DFT results

HfTa3Si2 [Fmm2] was studied in DFT-r2SCAN, where its atomic volume equals 17 Å³/atom.